Computed values

We ran HSE06 hybrid DFT on Cd3Mg3O8Zn2 [P4mm] and found that its calculated minimum vertical band gap is 2.925 eV and its directionally averaged hole effective mass (harmonic mean) is 0.675 m₀. We ran HSE06 hybrid DFT on Ba2Ge3Rh2Si3 [C2] (-2.25% uniaxial strain parallel to [001]) and found that its cell volume per atom is 20 Å^3/atom.